Calculations on YGaO3 (C2/m, monoclinic) with DFT-PBE yield an E_f of -2.60 eV/atom.
Calculations on Y2Pd2BiSb (R3m, rhombohedral) with DFT-PBEsol yield an E_f of -1.07 eV/atom.
Calculations on MnNi2Cu2 (I4/mmm) with DFT-PBE (remark: doubtful: it includes the strain energy of another functional's geometry) yield an E_f of 0.12 eV/atom.
With DFT (LDA), we obtain for Ge2BiSbTe5 (R3m, rhombohedral) an E_f of -0.10 eV/atom.
Calculations on Mo2RuIrO8 (Cmmm) with DFT-PBE yield an E_f of -1.42 eV/atom.
Calculations on PbMgSSe (Pmm2) with AM05 (remark: doubtful: it includes the strain energy of another functional's geometry) yield an E_f of -0.82 eV/atom.
Calculations on Ba3CaTa2O9 (P-3m1, trigonal) with DFT (r2SCAN) (remark: doubtful: it includes the strain energy of another functional's geometry) yield an E_f of -3.35 eV/atom.
With RPBE, we obtain for ordered Cd0.2Hg0.8S (I-4m2, tetragonal) (remark: doubtful: it includes the strain energy of another functional's geometry) an E_f of -0.07 eV/atom.
With PBE+U, we obtain for EuGd2Se4 (I-42d, tetragonal) an E_f of -2.16 eV/atom.
With MACE-MPA-0 (machine-learned potential), we obtain for Li2SrSiO4 (P3121, trigonal) an E_f of -2.81 eV/atom.
With DFT-PBE, we obtain for B2 CoFe (Pm-3m) an E_f of -0.06 eV/atom.
With DFT-PBE, we obtain for Pd4Au3Ag (C2/m, monoclinic) an E_f of -0.07 eV/atom.
Calculations on ScBi2AlO6 (R3, rhombohedral) with DFT-PBE yield an E_f of -2.18 eV/atom.
With RPBE, we obtain for PtCoSi4 (R-3m, rhombohedral) (remark: doubtful: it includes the strain energy of another functional's geometry) an E_f of -0.37 eV/atom.
Calculations on AuAlF4 (Cmmm, orthorhombic) with SevenNet-0+D3(BJ) (machine-learned potential) yield an E_f of -2.28 eV/atom.
With DFT-PBEsol, we obtain for CsKOs4O12 (I-4m2) an E_f of -1.29 eV/atom.